Computed values

[r2SCAN] MgGaAlTe4 (I-4, No. 82): powder SHG coefficient = 43.9 pm/V, largest nonlinear optical coefficient d with fundamental and second harmonic polarised in the same direction = 59.9 pm/V, nonlinear optical Miller delta δM = 0.195 pm/V